Simulation summary

Formula, Symmetry, System, Theory, Remark, Result
Sr₂Pb₃, P4/mbm, r2SCAN structure, r2SCAN + spin-orbit coupling + Boltzmann transport with a constant mean free path, the same calculation in r2SCAN missed its lab check, "ordinary low-field Hall coefficient R_H for B ∥ a at 295 K (negative for electrons) -0.649 ×10⁻¹⁰ m³/C; normal Hall coefficient at 295 K in a weak magnetic field parallel to c (negative for n-type conduction) 11.7 ×10⁻¹⁰ m³/C; ordinary Hall coefficient R_0 in the weak-field limit at 295 K, averaged over directions (negative for electron-like carriers) 3.46 ×10⁻¹⁰ m³/C"
the reaction CF3C(O)CC(CF3)O* → CF2C(O)CC(CF3)O* + F* on Rh(211), -, -, optB88-vdW//rev-vdW-DF2, the same calculation in rev-vdW-DF2 missed its lab check, reaction barrier measured from the adsorbed reactant 0.75 eV
4H-silicon carbide, P6₃mc, "vacancy on the C sublattice (V_C), 4H polytype, charge 0, on the C site with 4 Si at 1.89 Å, atom: Si with 3 C at 1.87 to 2.01 Å, 1.8 Å from the defect", PBEsol ΔSCF on r2SCAN geometries, such values missed their lab check; the frozen core may make Si's shifts 10 to 20% too large, ΔE_B(Si 2p) relative to the same site in the perfect lattice -0.30 eV; Si 2p core-level binding energy shift relative to the average over Si sites in the perfect crystal -0.28 eV
amorphous In-Ga oxide (In:Ga = 3:1), -, "In atom (bonded to 5 O at 2.07 to 2.32 Å) (the lower in coupling of 2 such), defect-free, quenched sample 4", LAK on r2SCAN geometries, "such values missed their lab check, which had only other elements; a learned potential made the glass", indium-115 quadrupolar coupling C_Q -205 MHz
non-crystalline In–Ga–Zn oxide with [In]:[Ga]:[Zn] = 1:1:4, -, "In atom (bonded to 5 O; 3.75 Å from the defect) at interstitial H (charge -1; as a hydroxyl; nearest metals Zn at 2.3 Å, In at 2.6 Å, Ga at 2.7 Å, In at 2.8 Å and Ga at 2.8 Å)", HSE06 on r2SCAN geometries, "such values missed their lab check, which had only other elements; a learned potential made the glass; it may ionize in a larger cell; metals trap two of the electrons, and in HSE06 such forms are almost never as stable as charge +1", indium-115 quadrupolar coupling C_Q -238 MHz
"near-interface V_O, a-Al₂O₃ on bixbyite In₂O₃(001)", -, 0.1 Å into the amorphous Al2O3 from interface 1, DFT-r2SCAN, one site in one model; one charge is only metastable; a nearby site is lower; a lower state of another sort isn't counted; includes a wider rearrangement of the stack; a lower structure may be missing; the same calculation in HSE06 missed its lab check, +2/+1 ionization level above the VBM of bixbyite In₂O₃ 2.08 eV; +2/0 ionization level above the VBM of bixbyite In₂O₃ 1.96 eV
(101) surface of α-cristobalite SiO₂ with a single-silanol density of 4.9 nm⁻², -, "etch step (*O)3SiF + H2S(g) → (*O)2SiF(SH) + *OH (H2S breaking the Si-O back bond), 1.63 nm² cell", HSE06-D3(BJ)//r2SCAN+rVV10 with a ωB97M-V cluster correction, not checked against measurements, pre-reaction adsorption energy (negative = favorable) -0.49 eV; energy of the product state with respect to the non-interacting reactants 1.15 eV
ferroelectric o-phase (Pca21) Hf₀.₅Zr₀.₅O₂ (111) layer between two grounded Ti (0001) contacts, -, "6 cation planes thick, ordered alloy, hcp Ti strained to fit the film, abrupt single-domain model, polarization counted from cubic fluorite", PBEsol with a finer k-mesh on r2SCAN+rVV10 geometries, the same calculation in HSE06 missed its lab check; the electrode is strained by up to 7.9%; an electrode reconstructed, electron barrier height for polarization directed away from the interface 0.85 eV; electron SBH at the interface on the head side of the polarization vector 0.95 eV; p-type SBH (polarization away from the interface) 3.15 eV; hole barrier Φ_h at the interface with positive bound polarization charge 3.05 eV
bare rutile TiO2(110), -, "ordered monolayer of the thiol C4H10S (R-SH → RS* + H*, R = butyl, H* on a surface anion)", optB88-vdW on rev-vdW-DF2 geometries, "not checked against measurements; sensitive to the slab's thickness; a small difference, which magnifies errors; at one density or more, protons moved, so the layer isn't quite the equation's product", energy change per molecule added on taking the packing density from 2.61 to 3.49 per nm² (negative if energy is released) -1.6 eV
formation of MoH(CH₃)(CO)₅ from Mo(CO)₅ and CH₄ by gas-phase oxidative addition, -, -, r2SCAN-D4//ωB97X-D3(BJ), the same calculation in ωB97M-V missed its lab check on activation energies, activation enthalpy ΔH‡ at 298 K for the singlet pathway from isolated reactants 106.6 kJ mol⁻¹
free pair of neutral antimony and lead atoms, -, "lowest electronic state found, head-on collision, by centre-of-mass energy", scalar-relativistic PBE0, not checked against measurements, turning-point distance for a collision energy of 300 eV 1.044 Å; turning-point distance for a collision energy of 1000 eV 0.782 Å; turning-point distance for a collision energy of 3000 eV 0.574 Å
amorphous InGaZnO4 of low density (4.75 g/cm³), -, "O atom (bonded to 1 In, 1 Ga and 1 Zn at 1.81 to 2.06 Å), defect-free, quenched sample 6", r2SCAN with semicore states, such values missed their lab check; a learned potential made the glass, C_Q (e²qQ/h) of ¹⁷O 6.36 MHz
gas-phase reaction [InMe2(NMe2)]2 → 2 InMe2(NMe2), -, -, a collision-limit estimate on r2SCAN-D4//PBE0-D3(BJ), not checked against measurements, log10 of an upper bound on the high-pressure rate constant in s⁻¹ at 200 °C -1.4; log10 of an upper bound on the high-pressure rate constant in s⁻¹ at 300 °C 2.3; log10 of an upper bound on the high-pressure rate constant in s⁻¹ at 400 °C 4.8
5-layer stack of BN in Ab Ba Ac Cb Bc stacking, -, "sites lettered from the bottom, anions in capitals", rev-vdW-DF2, not checked against measurements, valence band edge referenced to the upper vacuum level -5.756 eV; CBM vs. vacuum (top surface) -1.747 eV
amorphous SiBCN network in which 8% of the atoms are hydrogen (simulation cell Si₂₈B₂₄N₅₄C₈H₁₀), -, "reaction B-C + H2 → B-H + H-C of one molecule with one B-C bond, at one 1.42 Å bond picked for a low product, with the attacked B bonded to 1 N and 1 C, and the leaving C to 1 B and 2 Si at angles of 117° and 125° to the bond", PBE0-D3(BJ) on r2SCAN+rVV10 geometries, "barely checked against measurements; the glass is a bond-switching model; other bonds change too; this glass's gap and easiest reactions may be those of defects; probably about 0.2 eV too low, to judge by coupled cluster on molecules; the attacked bond doesn't fully break", ΔE‡ (relative to the separated gas molecule and glass) 1.20 eV; energy barrier relative to the most stable pre-reaction complex at the bond 1.41 eV
gas-phase reaction InH2Cl → InH + HCl, -, -, transition-state theory on CCSD(T)//PBE0-D3(BJ), not checked against measurements, log10 of the high-pressure-limit rate constant in s⁻¹ at 200 °C -6.6; log10 of the high-pressure-limit rate constant in s⁻¹ at 300 °C -3.0; log10 of the high-pressure-limit rate constant in s⁻¹ at 400 °C -0.6